Computed values

Crystal, Space group, System, Functional, Remark, Result
InPtTi, P-62m, -, LAK, doubtful: it includes the strain energy of another functional's geometry, formation energy -0.63 eV per atom
Ni₃PtCo₃Mn, Pmm2, "Al_Co (next to 4 Co, 2 Mn, 4 Ni and 2 Pt), 1 in 12", r2SCAN, -, density of states within about 0.4 eV of the Fermi level 0.787 states/eV per atom; spin polarisation near the Fermi level -57.82 %; net spin moment of the cell 44.6 μB; largest spin moment on one atom 3.561 μB
Zn3V2O8, Cmce, "Pt substituting for V, 1 in 4", PBEsol, -, calculated gap between filled and empty levels 0.532 eV
AgNi₃CoNb, R3m, -, r2SCAN, -, calculated band gap 0.00 eV